[transition-state theory with Eckart tunneling on PW6B95-D3(BJ)//ωB97X-D3(BJ)] gas-phase reaction CH3CH2OH + SiCl(OSiH3)3 → HCl + Si(OSiH3)3(OCH2CH3), second reactant: a molecular model of a chloride; surface modeled: silica (remark: not checked against measurements): base-10 logarithm of the limiting high-pressure rate constant k∞ in cm³ molecule⁻¹ s⁻¹ at 100 °C = -23.1, base-10 logarithm of the limiting high-pressure rate constant k∞ in cm³ molecule⁻¹ s⁻¹ at 200 °C = -21.7, base-10 logarithm of the limiting high-pressure rate constant k∞ in cm³ molecule⁻¹ s⁻¹ at 300 °C = -20.7, base-10 logarithm of the limiting high-pressure rate constant k∞ in cm³ molecule⁻¹ s⁻¹ at 400 °C = -20.0
[transition-state theory with Eckart tunneling on PBE0-D3(BJ)//ωB97X-D3(BJ)] metathesis reaction TiI4 + GeH4 → TiHI3 + GeH3I in the gas phase (remark: not checked against measurements): base-10 logarithm of the limiting high-pressure rate constant k∞ in cm³ molecule⁻¹ s⁻¹ at 100 °C = -28.5, base-10 logarithm of the limiting high-pressure rate constant k∞ in cm³ molecule⁻¹ s⁻¹ at 200 °C = -25.1, base-10 logarithm of the limiting high-pressure rate constant k∞ in cm³ molecule⁻¹ s⁻¹ at 300 °C = -22.9, base-10 logarithm of the limiting high-pressure rate constant k∞ in cm³ molecule⁻¹ s⁻¹ at 400 °C = -21.3
[transition-state theory with Eckart tunneling on ωB97M-V//ωB97X-D3(BJ)] gas-phase protolysis Cu(P(CH3)3)Cp + N2H4 → Cu(P(CH3)3)(NH2NH) + CpH (remark: this method missed its lab check on rates): base-10 logarithm of the limiting high-pressure rate constant k∞ in cm³ molecule⁻¹ s⁻¹ at 100 °C = -28.7, base-10 logarithm of the limiting high-pressure rate constant k∞ in cm³ molecule⁻¹ s⁻¹ at 200 °C = -25.8, base-10 logarithm of the limiting high-pressure rate constant k∞ in cm³ molecule⁻¹ s⁻¹ at 300 °C = -23.8, base-10 logarithm of the limiting high-pressure rate constant k∞ in cm³ molecule⁻¹ s⁻¹ at 400 °C = -22.4
[transition-state theory with Eckart tunneling on PBE0-D3(BJ)//ωB97X-D3(BJ)] gas-phase protolysis MnCp2 + PH3 → Mn(PH2)Cp + CpH (remark: the same calculation in ωB97M-V missed its lab check on rates; a ground state's spin is unsure): base-10 logarithm of the limiting high-pressure rate constant k∞ in cm³ molecule⁻¹ s⁻¹ at 100 °C = -23.2, base-10 logarithm of the limiting high-pressure rate constant k∞ in cm³ molecule⁻¹ s⁻¹ at 200 °C = -21.1, base-10 logarithm of the limiting high-pressure rate constant k∞ in cm³ molecule⁻¹ s⁻¹ at 300 °C = -19.6, base-10 logarithm of the limiting high-pressure rate constant k∞ in cm³ molecule⁻¹ s⁻¹ at 400 °C = -18.6
[transition-state theory with Eckart tunneling on r2SCAN-D4//ωB97X-D3(BJ)] the gas-phase ligand exchange TaI5 + BCl3 → TaClI4 + BCl2I (remark: not checked against measurements): base-10 logarithm of the limiting high-pressure rate constant k∞ in cm³ molecule⁻¹ s⁻¹ at 100 °C = -18.5, base-10 logarithm of the limiting high-pressure rate constant k∞ in cm³ molecule⁻¹ s⁻¹ at 200 °C = -17.7, base-10 logarithm of the limiting high-pressure rate constant k∞ in cm³ molecule⁻¹ s⁻¹ at 300 °C = -17.2, base-10 logarithm of the limiting high-pressure rate constant k∞ in cm³ molecule⁻¹ s⁻¹ at 400 °C = -16.9
[transition-state theory with Eckart tunneling on PBE0-D3(BJ)//ωB97X-D3(BJ)] metathesis reaction AlH2(C2H5) + SiH4 → AlH3 + SiH3CH2CH3 in the gas phase (remark: not checked against measurements): base-10 logarithm of the limiting high-pressure rate constant k∞ in cm³ molecule⁻¹ s⁻¹ at 100 °C = -24.5, base-10 logarithm of the limiting high-pressure rate constant k∞ in cm³ molecule⁻¹ s⁻¹ at 200 °C = -22.2, base-10 logarithm of the limiting high-pressure rate constant k∞ in cm³ molecule⁻¹ s⁻¹ at 300 °C = -20.7, base-10 logarithm of the limiting high-pressure rate constant k∞ in cm³ molecule⁻¹ s⁻¹ at 400 °C = -19.6
[transition-state theory with Eckart tunneling on CCSD(T)//ωB97X-D3(BJ)] the gas-phase protolysis Al(CH3)3 + PH3 → Al(CH3)2(PH2) + CH4 (remark: the same calculation in ωB97M-V missed its lab check on rates): base-10 logarithm of the limiting high-pressure rate constant k∞ in cm³ molecule⁻¹ s⁻¹ at 100 °C = -26.3, base-10 logarithm of the limiting high-pressure rate constant k∞ in cm³ molecule⁻¹ s⁻¹ at 200 °C = -23.6, base-10 logarithm of the limiting high-pressure rate constant k∞ in cm³ molecule⁻¹ s⁻¹ at 300 °C = -21.8, base-10 logarithm of the limiting high-pressure rate constant k∞ in cm³ molecule⁻¹ s⁻¹ at 400 °C = -20.4
[transition-state theory with Eckart tunneling on r2SCAN-D4//ωB97X-D3(BJ)] VCl4 + HN(CH3)2 → V(N(CH3)2)Cl3 + HCl (protonolysis, gas phase) (remark: the same calculation in ωB97M-V missed its lab check on rates): base-10 logarithm of the limiting high-pressure rate constant k∞ in cm³ molecule⁻¹ s⁻¹ at 100 °C = -15.6, base-10 logarithm of the limiting high-pressure rate constant k∞ in cm³ molecule⁻¹ s⁻¹ at 200 °C = -15.3, base-10 logarithm of the limiting high-pressure rate constant k∞ in cm³ molecule⁻¹ s⁻¹ at 300 °C = -15.0, base-10 logarithm of the limiting high-pressure rate constant k∞ in cm³ molecule⁻¹ s⁻¹ at 400 °C = -14.8
[transition-state theory with Eckart tunneling on r2SCAN-D4//ωB97X-D3(BJ)] metathesis reaction SnCl2 + BBr3 → SnBrCl + BBr2Cl in the gas phase (remark: not checked against measurements; overstated, as the saddle lies below the reactants): base-10 logarithm of the limiting high-pressure rate constant k∞ in cm³ molecule⁻¹ s⁻¹ at 100 °C = -13.4, base-10 logarithm of the limiting high-pressure rate constant k∞ in cm³ molecule⁻¹ s⁻¹ at 200 °C = -13.7, base-10 logarithm of the limiting high-pressure rate constant k∞ in cm³ molecule⁻¹ s⁻¹ at 300 °C = -13.9, base-10 logarithm of the limiting high-pressure rate constant k∞ in cm³ molecule⁻¹ s⁻¹ at 400 °C = -14.1
[transition-state theory with Eckart tunneling on r2SCAN-D4//ωB97X-D3(BJ)] gas-phase reaction between MoO2Br2 and HCOOH yielding the addition product MoO(HCOO)(OH)Br2 (remark: not checked against measurements; may be far slower at low pressure): base-10 logarithm of the limiting high-pressure rate constant k∞ in cm³ molecule⁻¹ s⁻¹ at 100 °C = -15.8, base-10 logarithm of the limiting high-pressure rate constant k∞ in cm³ molecule⁻¹ s⁻¹ at 200 °C = -15.6, base-10 logarithm of the limiting high-pressure rate constant k∞ in cm³ molecule⁻¹ s⁻¹ at 300 °C = -15.5, base-10 logarithm of the limiting high-pressure rate constant k∞ in cm³ molecule⁻¹ s⁻¹ at 400 °C = -15.4
[transition-state theory with Eckart tunneling on PBE0-D3(BJ)//ωB97X-D3(BJ)] gas-phase protolysis Hf(N(CH3)2)3Cp + HCOOH → Hf(N(CH3)2)3(HCOO) + CpH (remark: the same calculation in ωB97M-V missed its lab check on rates; part of the path wasn't followed, so the barrier may be higher): base-10 logarithm of the limiting high-pressure rate constant k∞ in cm³ molecule⁻¹ s⁻¹ at 100 °C = -20.9, base-10 logarithm of the limiting high-pressure rate constant k∞ in cm³ molecule⁻¹ s⁻¹ at 200 °C = -19.8, base-10 logarithm of the limiting high-pressure rate constant k∞ in cm³ molecule⁻¹ s⁻¹ at 300 °C = -19.0, base-10 logarithm of the limiting high-pressure rate constant k∞ in cm³ molecule⁻¹ s⁻¹ at 400 °C = -18.4
[transition-state theory with Eckart tunneling on PBE0-D3(BJ)//ωB97X-D3(BJ)] gas-phase oxidative addition Ru(CH3)Cp(CO) + CH3CH2I → Ru(C2H5)(CH3)CpI(CO) (remark: the same calculation in ωB97M-V missed its lab check on rates; may be far slower at low pressure; backside and radical paths weren't searched): base-10 logarithm of the limiting high-pressure rate constant k∞ in cm³ molecule⁻¹ s⁻¹ at 100 °C = -20.7, base-10 logarithm of the limiting high-pressure rate constant k∞ in cm³ molecule⁻¹ s⁻¹ at 200 °C = -19.7, base-10 logarithm of the limiting high-pressure rate constant k∞ in cm³ molecule⁻¹ s⁻¹ at 300 °C = -19.0, base-10 logarithm of the limiting high-pressure rate constant k∞ in cm³ molecule⁻¹ s⁻¹ at 400 °C = -18.5
[transition-state theory with Eckart tunneling on PBE0-D3(BJ)//ωB97X-D3(BJ)] gas-phase reaction Hf(MeCp)2(CH3)2 + Si(OH)(CH3)(OSiH3)2 → Hf(OSi(CH3)(OSiH3)2)(MeCp)(CH3)2 + MeCpH, second reactant: a molecular model of a silanol beside a methyl; surface modeled: a low-k organosilicate; MeCpH: 1-methylcyclopentadiene (remark: not checked against measurements; part of the path wasn't followed, so the barrier may be higher): base-10 logarithm of the limiting high-pressure rate constant k∞ in cm³ molecule⁻¹ s⁻¹ at 100 °C = -23.2, base-10 logarithm of the limiting high-pressure rate constant k∞ in cm³ molecule⁻¹ s⁻¹ at 200 °C = -22.1, base-10 logarithm of the limiting high-pressure rate constant k∞ in cm³ molecule⁻¹ s⁻¹ at 300 °C = -21.3, base-10 logarithm of the limiting high-pressure rate constant k∞ in cm³ molecule⁻¹ s⁻¹ at 400 °C = -20.8
[transition-state theory with Eckart tunneling on PBE0-D3(BJ)//ωB97X-D3(BJ)] gas-phase reaction between SiCl(CH3)3 and atomic O yielding SiCl(CH2)(CH3)2 and OH by abstraction: base-10 logarithm of the limiting high-pressure rate constant k∞ in cm³ molecule⁻¹ s⁻¹ at 100 °C = -12.2, base-10 logarithm of the limiting high-pressure rate constant k∞ in cm³ molecule⁻¹ s⁻¹ at 200 °C = -12.1, base-10 logarithm of the limiting high-pressure rate constant k∞ in cm³ molecule⁻¹ s⁻¹ at 300 °C = -12.0, base-10 logarithm of the limiting high-pressure rate constant k∞ in cm³ molecule⁻¹ s⁻¹ at 400 °C = -11.9
[transition-state theory with Eckart tunneling on r2SCAN-D4//ωB97X-D3(BJ)] gas-phase ligand exchange WH2Cp2 + Al(N(CH3)2)3 → WH(N(CH3)2)Cp2 + AlH(N(CH3)2)2 (remark: not checked against measurements): base-10 logarithm of the limiting high-pressure rate constant k∞ in cm³ molecule⁻¹ s⁻¹ at 100 °C = -31.1, base-10 logarithm of the limiting high-pressure rate constant k∞ in cm³ molecule⁻¹ s⁻¹ at 200 °C = -28.1, base-10 logarithm of the limiting high-pressure rate constant k∞ in cm³ molecule⁻¹ s⁻¹ at 300 °C = -26.1, base-10 logarithm of the limiting high-pressure rate constant k∞ in cm³ molecule⁻¹ s⁻¹ at 400 °C = -24.6
[transition-state theory with Eckart tunneling on CCSD(T)//ωB97X-D3(BJ)] HfCl4 + CH3CH(CH3)OH → Hf(CH3CH(CH3)O)Cl3 + HCl (protonolysis, gas phase) (remark: the same calculation in ωB97M-V missed its lab check on rates; its basis overbinds saddles with such heavy atoms, so the barrier is probably too low): base-10 logarithm of the limiting high-pressure rate constant k∞ in cm³ molecule⁻¹ s⁻¹ at 100 °C = -13.4, base-10 logarithm of the limiting high-pressure rate constant k∞ in cm³ molecule⁻¹ s⁻¹ at 200 °C = -13.7, base-10 logarithm of the limiting high-pressure rate constant k∞ in cm³ molecule⁻¹ s⁻¹ at 300 °C = -13.8, base-10 logarithm of the limiting high-pressure rate constant k∞ in cm³ molecule⁻¹ s⁻¹ at 400 °C = -13.9